First-principles data

TaNbW2S8 (P3m1), neutral W vacancy (VW) (site 2 of 2), 36-atom cell, from the pure elements / rVV10 / formation energy: 4.82 eV